DFT results

rev-vdW-DF2 gives CC(C)O/Mo(110) (remark: some starts fell apart, so it may be short-lived) a shortest bond from adsorbate C to surface Mo of 2.07 Å, a shortest bond from adsorbate O to surface Mo of 2.12 Å, a longest C-C bond length within the adsorbate of 1.45 Å and a C-O bond length within the adsorbate of 1.41 Å.